Calculated properties

PBEsol+DMFT run on Mg2VO3 (Immm), neutral O vacancy (site 2 of 2), 48-atom cell finished: largest lasting moment of a d shell in the paramagnet = 2.939 μB, largest instantaneous moment of a d shell = 3.045 μB
r2SCAN run on strontium ruthenium rhodium germanide Sr2RuRhGe2 (P-4m2), neutral Sr vacancy (VSr), relative to the pure elements, supercell of 24 atoms finished: defect formation energy = 1.87 eV
PBEsol run on tantalum molybdenum oxide TaMoO4 (Cmmm), (100) facet, 13.9 Å thick film finished: surface energy = 0.98 J/m2
r2SCAN run on Nb2CSi (P6_3/mmc) finished: lattice constant a = 3.228 Å, lattice constant c = 12.34 Å, density = 6.739 g/cm³, mean distance to the nearest neighbour = 2.324 Å, shortest distance between two atoms = 2.215 Å
HSE12s run on Ca2Rh2In7Sn (Cm), far pair finished: density of states within about 0.4 eV of the Fermi level = 0.216 states/eV per atom
r2SCAN+SOC run on Ti-Bi compound Ti7Bi (I4/mmm), neutral Ti vacancy (VTi) (next to 4 Bi and 8 Ti), supercell size: 32 atoms, chemical potential limit: Bi-rich (remark: doubtful: it includes the strain energy of another functional's geometry) finished: defect formation energy = 0.31 eV
r2SCAN+rVV10 run on AlN (Fm-3m), Au substituting for Al, 1 in 16 finished: net spin moment of the cell = 2 μB, largest spin moment on one atom = 0.791 μB
PBEsol run on VHfSi2O7 (C2), F dopant on an O site (F_O) (site 1 of 4), substitution level 1/21 finished: substitution energy = 2.43 eV
HSE06 run on Sc-Pt-Ni compound Sc3PtNi2 (P4/mmm), Lu dopant on a Sc site (LuSc) (8-fold site), substitution level 1/12 finished: substitution energy = 0.17 eV
r2SCAN run on Ta-Ru-Rh-Ni compound TaRuRhNi (Pmmm) finished: density of states within about 0.4 eV of the Fermi level = 0.773 states/eV per atom
PET-OMAD-S (machine-learned potential) run on SnCs2Cl4I2 (I4/mmm) finished: elastic constant C44 = 6.75 GPa, highest zone-centre vibration of the computed cell = 276.6 cm⁻¹, Poisson's ratio (Hill average) = 0.264, longitudinal speed of sound in a polycrystal = 2.071 km/s, transverse speed of sound in a polycrystal = 1.173 km/s, elastic Debye temperature = 118.8 K
r2SCAN+rVV10 run on K2NiCl4 (I4/mmm), (100) surface, 11.8 Å film finished: electron affinity = 4.87 eV
revTPSS run on CaSrSiO4 (P2_1/m), Sb dopant on a Si site (SbSi), substitution level 1/4 finished: net spin moment of the cell = 1 μB, largest spin moment on one atom = 0.200 μB
r2SCAN run on TlLa2NaSe2S2 (P2/m) finished: energy of formation = -1.87 eV/atom
PBEsol run on Cr-Rh compound CrRh2 (I4_1/amd), (001) facet, 11.3 Å thick film finished: work function = 4.97 eV
HLE17 run on CdPb3SSe3, atomically thin sheet (remark: doubtful) finished: electron affinity = 4.01 eV